Computed values

compound	space group	case	functional	remark	formation energy [eV]
Zr6PdBi2	No. 157	neutral Zr monovacancy (V_Zr) (14-fold site), 27-atom cell, μ_i = μ_i(pure element)	hybrid DFT (HSE06)	doubtful: it includes the strain energy of another functional's geometry	2.70
La2Au3Al4Si2	No. 65	neutral native La interstitial (La_i), 33-atom cell, μ_i = μ_i(pure element)	DFT-PBEsol	-	2.33
YPt2Al	No. 166	neutral Pt monovacancy (V_Pt), 32-atom cell, μ_i = μ_i(pure element)	MACE-MPA-0 (machine-learned potential)	-	1.51
Co2Pt	No. 62	neutral Pt monovacancy (V_Pt), 24-atom cell, Co-rich growth conditions	SOGGA11	doubtful: it includes the strain energy of another functional's geometry	1.40
ordered In0.25Ga0.75As	No. 156	neutral Ga monovacancy (V_Ga) (site 2 of 3), 32-atom cell, μ_i = μ_i(pure element)	DFT-PBEsol	doubtful	3.02
Ca2Pt3AlGe4	No. 115	neutral H interstitial defect (H_i), 30-atom cell, μ_i = μ_i(pure element)	DFT (r2SCAN)	-	0.43
KFeMo2O8	P-3	neutral Fe-on-Mo antisite, 36-atom cell, from the pure elements	DFT-PBEsol	doubtful: two programs disagree under PBEsol	4.86
ordered Hf0.2Zr0.8C	No. 139	neutral C monovacancy (V_C) (next to 4 Hf and 2 Zr), 50-atom cell, μ_i = μ_i(pure element)	DFT-PBEsol	-	1.15
ordered Hf0.75Zr0.25Sb0.5As0.5	No. 156	neutral native As interstitial (As_i), 32-atom cell, μ_i = μ_i(pure element)	DFT (r2SCAN)	-	3.18
Zr3Ti3GaSb2	No. 189	neutral Zr monovacancy (V_Zr), 27-atom cell, μ_i = μ_i(pure element)	PET-OMat-S (machine-learned potential)	-	2.86
ScBiFe2O6	No. 38	neutral O monovacancy (V_O) (next to 2 Fe and 1 Sc), 30-atom cell, μ_i = μ_i(pure element)	r2SCAN+rVV10	not the ground state; doubtful: it includes the strain energy of another functional's geometry	4.34
MgZrTa2O8	No. 3	neutral O monovacancy (V_O) (site 4 of 4), 24-atom cell, μ_i = μ_i(pure element)	r2SCAN+D3(BJ)	-	6.49
Mg14InBi	No. 123	neutral In on the Mg site (In_Mg) (site 3 of 5), 32-atom cell, μ_i = μ_i(pure element)	DFT (LDA)	doubtful: it includes the strain energy of another functional's geometry	0.01
ordered Zr0.5Ti0.5TaSi4	No. 38	neutral Si monovacancy (V_Si) (next to 4 Si, 2 Ta and 2 Ti), 36-atom cell, μ_i = μ_i(pure element)	DFT-PBEsol	doubtful: it relaxed to a cell whose proportions differ from the given one's by over 8%	0.62
ordered Ga0.75Al0.25P0.75Sb0.25	No. 160	neutral Sb monovacancy (V_Sb), 32-atom cell, μ_i = μ_i(pure element)	BLYP	doubtful: it includes the strain energy of another functional's geometry	0.52
ZnGa2GeO6	No. 164	neutral Ga on the Zn site (Ga_Zn), 40-atom cell, μ_i = μ_i(pure element)	r2SCAN+D3(BJ)	-	-1.00